Simulation summary

## TiWAlC (space group No. 187)
r²SCAN results
density of states within about 0.4 eV of the Fermi level: 0.479 states/eV per atom

## Pd2SnTe3Se3 (space group No. 8)
HSE03 results
density of states within about 0.4 eV of the Fermi level: 0.394 states/eV per atom

## AgAu3Ga3 (space group Fmm2)
GGA-PBEsol results
density of states within about 0.4 eV of the Fermi level: 0.370 states/eV per atom

## Hf2CN (space group No. 160), V_Hf⁰ defect (next to 1 C and 3 N), 28-atom simulation cell
GGA-PBEsol results
remark: doubtful: the cell isn't fully relaxed
density of states within about 0.4 eV of the Fermi level: 0.237 states/eV per atom

## Sr2AuSb (space group No. 123), V_Sr⁰ defect, 32-atom simulation cell
AM05 results
density of states within about 0.4 eV of the Fermi level: 0.355 states/eV per atom

## ScCu5 (space group No. 191), Pd_Cu defect (6-fold site), doped with 6.67% palladium
r²SCAN results
density of states within about 0.4 eV of the Fermi level: 0.512 states/eV per atom

## IrAgCu2Al4 (space group P3m1), neutral O interstitial, 32-atom cell
r²SCAN results
density of states within about 0.4 eV of the Fermi level: 0.251 states/eV per atom

## CaAuAl (space group No. 62), Au_i⁰ defect, 24-atom simulation cell
r²SCAN results
density of states within about 0.4 eV of the Fermi level: 0.413 states/eV per atom

## Fe5GaP (space group No. 123), Ni_Fe defect (12-fold site), 1 out of 20
MN15-L results
density of states within about 0.4 eV of the Fermi level: 0.596 states/eV per atom
spin polarisation near the Fermi level: -41.28 %
net spin moment of the cell: 51.63 μB
largest spin moment on one atom: 2.851 μB

## ScCu9In2 (space group No. 12), V_In⁰ defect, 36-atom simulation cell
r²SCAN results
density of states within about 0.4 eV of the Fermi level: 0.443 states/eV per atom

## Fe5Co6Ge (space group No. 71), V_Co⁰ defect (next to 7 Fe and 1 Ge), 24-atom simulation cell
GGA-PBEsol results
density of states within about 0.4 eV of the Fermi level: 0.785 states/eV per atom
spin polarisation near the Fermi level: -50.92 %
net spin moment of the cell: 44.29 μB
largest spin moment on one atom: 2.866 μB

## 4Hb-TaSe2, Si_Se defect (site 1 of 2), 1 out of 24
rVV10 results
density of states within about 0.4 eV of the Fermi level: 0.562 states/eV per atom

## anti-NiAs-type NbN, Sb_Nb defect, 1 out of 18
BEEF-vdW results
density of states within about 0.4 eV of the Fermi level: 0.250 states/eV per atom

## TaW2Mo4 (space group No. 107), V_W⁰ defect (8-fold site), 35-atom simulation cell
r2SCAN+SOC results
density of states within about 0.4 eV of the Fermi level: 0.551 states/eV per atom

## Ti4NbCN4 (space group No. 139), Ti_Nb⁰ defect, 50-atom simulation cell
HSEsol results
density of states within about 0.4 eV of the Fermi level: 0.333 states/eV per atom

## Nb5Si3 (space group No. 140), Au_Nb defect (11-fold site), doped with 10% gold
AM05 results
density of states within about 0.4 eV of the Fermi level: 0.463 states/eV per atom

## Li3CuAgO4 (space group No. 8)
GGA-PBEsol results
density of states within about 0.4 eV of the Fermi level: 0.344 states/eV per atom
spin polarisation near the Fermi level: 21.23 %
largest spin moment on one atom: 0.286 μB

## ZrRhGa (space group No. 38)
MVS results
density of states within about 0.4 eV of the Fermi level: 0.682 states/eV per atom

## Ti3Rh6FeCo2 (space group No. 12)
LDA results
remark: not the ground state
density of states within about 0.4 eV of the Fermi level: 1.092 states/eV per atom
spin polarisation near the Fermi level: -9.99 %
largest spin moment on one atom: 1.925 μB

## Ca2PtNi3 (space group R-3m)
mBEEF results
density of states within about 0.4 eV of the Fermi level: 0.731 states/eV per atom

## ScHfSb (space group No. 129), Ar_i⁰ defect, 24-atom simulation cell
HSE06 results
density of states within about 0.4 eV of the Fermi level: 0.530 states/eV per atom

## Ti2PdSi2 (space group No. 12), Sn_Si defect (next to 3 Pd, 1 Si and 5 Ti), 1 out of 12
WC results
density of states within about 0.4 eV of the Fermi level: 0.640 states/eV per atom

## ZrRhAs (space group No. 157)
TM results
remark: doubtful: the average over energy may be far from the value at the Fermi level itself, and can even change the other way
density of states within about 0.4 eV of the Fermi level: 0.549 states/eV per atom

## HfTiGe (space group No. 157), V_Ti⁰ defect, 27-atom simulation cell
GGA-PBEsol results
density of states within about 0.4 eV of the Fermi level: 0.790 states/eV per atom